First-principles data

1. diamond-cubic Ge (Fd-3m), Si on Ge's site next to interstitial F, at the measured lattice, charge -1: r2SCAN average net Bader charge of 3 germanium atoms at a distance of 2.4 Å from the defect centre -0.08 e, average net Bader charge of 3 germanium atoms at a distance of 3.1 Å from the defect centre 0.09 e, net Bader charge of one germanium atom located 3.4 Å from the centre of the defect -0.08 e, average net Bader charge of 3 germanium atoms at a distance of 3.6 Å from the defect centre 0.03 e, average net Bader charge of 4 germanium atoms at a distance of 4.2 Å from the defect centre -0.01 e, average net Bader charge of 3 germanium atoms at a distance of 5.4 Å from the defect centre -0.02 e